DFT results

With r2SCAN meta-GGA, we obtain for NiIr3 (Imm2) a magnetic moment of 0.48 μB per atom.